Simulation summary

Calculations on niobium replacing hafnium (Nb_Hf) in HfTiInAl (P4mm, no. 99) (1 in 8) with PBEsol yield a density of states N(E) averaged over approximately EF ± 0.4 eV of 0.737 states/eV per atom.